DFT results

At the r2SCAN level, orthorhombic LaCuZn2Ge in Imm2 shows a density of 7.213 g/cm³, a mean distance to the nearest neighbour of 2.643 Å, a lattice constant a of 4.206 Å, a lattice constant b of 4.259 Å, a lattice constant c of 10.43 Å and a mean distance from Ge to its 5 nearest neighbours of 2.520 Å. At the PBEsol level, trigonal BaSrMg2P2H2 in P3m1 (superlattice with 1/1 periodicity) shows a theoretical band gap of 1.44 eV. According to HSE06+BSE, RbCuC2 in P42/mmc has a binding energy of the lowest direct exciton of 0.974 eV, an energy of the lowest bright exciton of 2.416 eV and an onset of strong absorption (10 per μm) of 2.412 eV. According to r2SCAN+SOC, HfTiNb4 in C2/m (2 + 2 superlattice) (remark: doubtful: it includes the strain energy of another functional's geometry) has a formation energy of 0.06 eV/atom. At the HSE06 level, orthorhombic BaEuZn4Si3Ge in Amm2 (superlattice with 1/1 periodicity) shows a theoretical band gap of 0.00 eV. According to BEEF-vdW, tetragonal Ni2Al3 in I4/mmm has a density of states within about 0.4 eV of the Fermi level of 0.292 states/eV per atom. According to HSE06, orthorhombic TaWRh4Ni2 in Amm2 (superlattice with 1/1 periodicity) has a volume of 13.3 Å³/atom. According to r2SCAN, monoclinic LaAlSe2 in Pm has a mean electron effective mass of 0.44 m_e. According to r2SCAN, trigonal Ru3AsP in P3m1 (superlattice with 3/3 periodicity) has a theoretical band gap of 0.00 eV. According to N12, orthorhombic YGe3 in Cmcm has a formation energy of -0.52 eV/atom. According to PBEsol+DMFT, cubic MnVFeSi in F-43m (superlattice with 1/1 periodicity) (remark: not the ground state) has a largest lasting moment of a d shell in the paramagnet of 1.964 μB and a largest instantaneous moment of a d shell of 2.347 μB. According to PBEsol, Tl2Ag2SeS in P21/m (2 + 2 superlattice) has a theoretical band gap of 0.22 eV.